Calculated properties

| Crystal | Space group | Case | Theory | Result |
|---|---|---|---|---|
| hafnium platinum sulfide (HfPt₂S₆) | C2/m | - | HSE06@PBE | calculated minimum vertical band gap 1.875 eV |
| ordered Ge₀.₂₅Si₀.₇₅O₂ | Pmmm | +2.4% (001) biaxial strain | GGA-PBEsol | hole effective mass (harmonic mean over directions) 1.253 m_e; total energy per atom referenced to zero strain 21.43 meV/atom; avg. in-plane stress (+ = tension) 17.04 GPa |